* monoclinic KPbMnCl5 [C2/c, No. 15]: r2SCAN+U+rVV10 mean spins with what they induce (Mn) 5 μB
* rhombohedral Ti3Ta3Sn2 [R32, No. 155]: r2SCAN mean spins with what they induce (Ti) 0.66 μB
* RbAgCo2Cl6 [C2/c]: r2SCAN+U+rVV10 mean spins with what they induce (Co) 3 μB
* SrOsCl6 [R-3m]: r2SCAN+rVV10 mean spins with what they induce (Os) 2 μB
* orthorhombic SrFe2Al10 [Cmcm, No. 63]: r2SCAN (remark: With all its spins parallel, the crystal lies 6.8 meV per spin above this order in r2SCAN, which is far less than in the model. So its spins don't follow the model, and none of these values can be relied on) mean spins with what they induce (Fe) 1.19 μB
* CuZn2WO6 [P1]: r2SCAN+U mean spins with what they induce (Cu) 1 μB
* orthorhombic TlGdZnS3 [Cmcm, No. 63]: r2SCAN+rVV10 mean spins with what they induce (Gd) 7 μB
* cubic Na4FeI6F [F-43m, No. 216]: r2SCAN+U+rVV10 mean spins with what they induce (Fe) 5 μB